Simulation summary

Compound; System; Theory; Remark; Result
interstitial O at the coincident interface between θ-phase CuAl2(001) with Al termination and WC-prototype TaN(0001) with Ta termination; area per solute 1.08 nm², supercell with 3:15 surface cells, rotation angle 15°, in-plane strains in TaN of 0.1% and -3.7%; RPBE; "the same calculation in r2SCAN missed its lab check; an idealized interface, with no sites tried inside the TaN; the conductor would break within itself first; the fracture surfaces are metastable"; Rice-Wang ΔW_sep per solute, solute retained on the cleaved CuAl2 surface (< 0 embrittling) -0.16 eV
Ru at the coherent Cu(111)/bilayer h-BN interface; area per solute 0.66 nm², supercell with 1:1 surface cells, rotation angle 0°, in-plane strains in BN of 0.7% and 0.7%; r²SCAN+rVV10; "the same calculation in r2SCAN missed its lab check; an idealized interface, with no sites tried inside the BN; includes a transfer of charge that parted faces wouldn't have"; "Rice-Wang ΔW_sep per solute, solute retained on the cleaved BN surface (< 0 embrittling) 4.53 eV; solute effect on work of separation, ΔW_sep per unit area, solute on the BN cleavage surface 1.10 J/m2"
Pd at the coincidence interface between Ru(0001) and β-Si3N4(0001); area per solute 1.58 nm², supercell with 25:3 surface cells, rotation angle 30°, in-plane strains in Si3N4 of 2.6% and 2.6%; DFT-r2SCAN; "this method missed its lab check; an idealized interface, with no sites tried inside the Si3N4; the fracture surfaces are metastable"; "change in Griffith work of interfacial separation per solute atom (Rice-Wang, negative if embrittling), solute on the ruthenium fracture surface -0.03 eV; change in work of separation per area for cleavage that leaves the solute on ruthenium 0.00 J/m2"
niobium at the coincidence-lattice interface between Ru(0001) and the Ta-terminated (0001) face of WC-type TaN; area per solute 1.01 nm², supercell with 16:13 surface cells, rotation angle 13.9°, in-plane strains in TaN of 2.2% and 2.2%; DFT-r2SCAN; "this method missed its lab check; an idealized interface, with no sites tried inside the TaN; the host has moments that may be an artifact; the conductor would break within itself first"; "change in Griffith work of interfacial separation per solute atom (Rice-Wang, negative if embrittling), solute on the ruthenium fracture surface -0.37 eV; change in work of separation per area for cleavage that leaves the solute on ruthenium -0.06 J/m2"